[LAK on r²SCAN geometries] amorphous oxide with a metal composition of In:Ga:Zn = 1:1:2, O atom (bonded to 1 Ga and 3 Zn; 3.06 Å from the defect) (the higher in coupling of 2 such) at interstitial H (charge -1; as H on metal; nearest metals Zn at 1.6 Å, In at 1.9 Å, Ga at 2.5 Å, Ga at 3.0 Å and Ga at 3.4 Å) (remark: such values missed their lab check; a learned potential made the glass; usually not the lowest form at this charge; includes a lasting rearrangement of the glass): quadrupole coupling C_Q of ¹⁷O = -1.26 MHz
[LAK on r²SCAN geometries] a-GaZnO (Ga:Zn = 2:1), O atom (bonded to 3 Ga; to 4 Ga without the defect; 1.96 Å from the defect) at interstitial H (charge -1; as a hydroxyl; nearest metals Zn at 2.2 Å, Zn at 2.5 Å, Ga at 2.5 Å, Ga at 2.7 Å and Ga at 2.7 Å) (remark: such values missed their lab check; a learned potential made the glass; the structure isn't a minimum in HSE06; metals trap two of the electrons; includes a lasting rearrangement of the glass): quadrupole coupling C_Q of ¹⁷O = 3.90 MHz
[HSE06 on r²SCAN geometries] a-InZnO (In:Zn = 2:1), O atom (bonded to 3 In; to 3 In and 1 Zn without the defect; 2.55 Å from the defect) at an O vacancy (charge 0; the missing O was bonded to 4 In; nearest metals In at 2.0 Å, In at 2.0 Å, In at 2.5 Å, In at 2.6 Å and In at 3.3 Å) (remark: such values missed their lab check; a learned potential made the glass; it may ionize in a larger cell; includes a lasting rearrangement of the glass): quadrupole coupling C_Q of ¹⁷O = 4.77 MHz
[r²SCAN] amorphous oxide with a metal composition of In:Ga:Zn = 2:3:1, O atom (bonded to 3 Ga; 3.14 Å from the defect) at interstitial H (charge -1; as a hydroxyl; nearest metals In at 2.6 Å, Ga at 2.8 Å, In at 2.9 Å, Ga at 3.0 Å and In at 3.1 Å) (remark: such values missed their lab check; a learned potential made the glass; metals trap two of the electrons, and in HSE06 such forms are almost never as stable as charge +1; includes a lasting rearrangement of the glass): quadrupole coupling C_Q of ¹⁷O = 4.56 MHz, field-gradient asymmetry η = 0.51
[LAK on r²SCAN geometries] amorphous In-Ga-Zn oxide (In:Ga:Zn = 2:1:3), O atom (of a hydroxyl; neighbours Zn at 2.03 Å (which has 3 O), Zn at 2.10 Å (3 O), Zn at 2.10 Å (4 O); H at 1.010 Å; 1.01 Å from the defect) at interstitial H (charge -1; as a hydroxyl; nearest metals Zn at 2.5 Å, Ga at 2.7 Å, Zn at 2.7 Å, In at 2.9 Å and In at 2.9 Å) (remark: such values missed their lab check; a learned potential made the glass; it may ionize in a larger cell; metals trap two of the electrons, and in HSE06 such forms are almost never as stable as charge +1; includes a lasting rearrangement of the glass): quadrupole coupling C_Q of ¹⁷O = -4.78 MHz, field-gradient asymmetry η = 0.29
[r²SCAN] amorphous In-Ga-Zn oxide (In:Ga:Zn = 3:2:1), O atom (bonded to 2 In and 1 Ga; 3.00 Å from the defect) at an O vacancy holding one H (charge -1; as H on metal; the missing O was bonded to 2 In and 1 Ga; nearest metals In at 1.9 Å, In at 2.1 Å, Ga at 2.4 Å, Ga at 3.3 Å and Ga at 3.4 Å) (remark: such values missed their lab check; a learned potential made the glass; it may ionize in a larger cell; metals trap two of the electrons, and in HSE06 such forms are almost never as stable as charge +1): quadrupole coupling C_Q of ¹⁷O = 5.22 MHz, field-gradient asymmetry η = 0.18
[HSE06 on r²SCAN geometries] a-InGaO (In:Ga = 2:1), O atom (bonded to 2 In and 1 Ga; 2.87 Å from the defect) (the lower in coupling of 2 such) at interstitial H (charge -1; as H on metal; nearest metals Ga at 1.6 Å, In at 2.1 Å, In at 2.6 Å, In at 3.2 Å and In at 3.5 Å) (remark: such values missed their lab check; a learned potential made the glass; usually not the lowest form at this charge): quadrupole coupling C_Q of ¹⁷O = 4.67 MHz
[LAK on r²SCAN geometries] amorphous In-Ga-Zn oxide (In:Ga:Zn = 10:1:1), O atom (bonded to 3 In; 3.51 Å from the defect) at an O vacancy holding two H (charge 0; as two H on metals; the missing O was bonded to 2 In and 1 Ga; nearest metals In at 1.8 Å, In at 2.1 Å, Ga at 2.9 Å, In at 3.2 Å and In at 3.5 Å) (remark: such values missed their lab check; a learned potential made the glass): quadrupole coupling C_Q of ¹⁷O = 4.61 MHz
[LAK on r²SCAN geometries] a-InZnO (In:Zn = 1:2), O atom (bonded to 4 Zn; 2.83 Å from the defect) at an O vacancy holding one H (charge -1; as H on metal; the missing O was bonded to 4 Zn; nearest metals Zn at 1.7 Å, Zn at 1.7 Å, Zn at 1.9 Å, Zn at 2.3 Å and Zn at 3.2 Å) (remark: such values missed their lab check; a learned potential made the glass; it may ionize in a larger cell; metals trap two of the electrons, and in HSE06 such forms are almost never as stable as charge +1): quadrupole coupling C_Q of ¹⁷O = 4.39 MHz
[r²SCAN] a-InZnO (In:Zn = 5:1), O atom (of a hydroxyl; neighbours In at 2.17 Å (which has 5 O), In at 2.25 Å (6 O), In at 2.28 Å (6 O); H at 0.995 Å; 0.99 Å from the defect) at interstitial H (charge -1; as a hydroxyl; nearest metals In at 2.6 Å, In at 2.6 Å, In at 2.7 Å, Zn at 2.9 Å and In at 2.9 Å) (remark: such values missed their lab check; a learned potential made the glass; it may ionize in a larger cell; metals trap two of the electrons, and in HSE06 such forms are almost never as stable as charge +1; includes a lasting rearrangement of the glass): quadrupole coupling C_Q of ¹⁷O = -4.90 MHz, field-gradient asymmetry η = 0.71
[LAK on r²SCAN geometries] amorphous oxide with a metal composition of In:Ga:Zn = 5:1:6, O atom (bonded to 4 In at 2.09 to 2.35 Å), undefected host, quenched structure no. 6 (remark: such values missed their lab check; a learned potential made the glass): quadrupole coupling C_Q of ¹⁷O = 2.94 MHz
[LAK on r²SCAN geometries] amorphous In-Ga-Zn oxide (In:Ga:Zn = 4:1:1), O atom (bonded to 4 In at 2.12 to 2.29 Å), defect-free, quenched sample 5 (remark: such values missed their lab check; a learned potential made the glass): quadrupole coupling C_Q of ¹⁷O = -1.28 MHz
[LAK on r²SCAN geometries] a-InGaO (In:Ga = 1:2), O atom (bonded to 3 In at 2.04 to 2.30 Å), undefected host, quenched structure no. 6 (remark: such values missed their lab check; a learned potential made the glass): quadrupole coupling C_Q of ¹⁷O = 5.35 MHz
[r²SCAN] a-GaZnO (Ga:Zn = 5:1), O atom (bonded to 3 Ga; 3.49 Å from the defect) at interstitial H (charge -1; as a hydroxyl; nearest metals Ga at 2.3 Å, Ga at 2.4 Å, Ga at 2.4 Å, Zn at 2.7 Å and Ga at 3.1 Å) (remark: such values missed their lab check; a learned potential made the glass; metals trap two of the electrons; includes a lasting rearrangement of the glass): quadrupole coupling C_Q of ¹⁷O = 5.36 MHz, field-gradient asymmetry η = 0.49
[LAK on r²SCAN geometries] amorphous In2O3, O atom (bonded to 4 In; 3.08 Å from the defect) at interstitial H (charge -1; as H on metal; nearest metals In at 1.9 Å, In at 2.1 Å, In at 2.9 Å, In at 3.3 Å and In at 3.4 Å) (remark: such values missed their lab check; a learned potential made the glass; usually not the lowest form at this charge): quadrupole coupling C_Q of ¹⁷O = -1.49 MHz
[LAK on r²SCAN geometries] amorphous oxide with a metal composition of In:Ga:Zn = 1:4:1, O atom (bonded to 3 Ga at 1.85 to 1.98 Å), undefected host, quenched structure no. 8 (remark: such values missed their lab check; a learned potential made the glass): quadrupole coupling C_Q of ¹⁷O = 5.73 MHz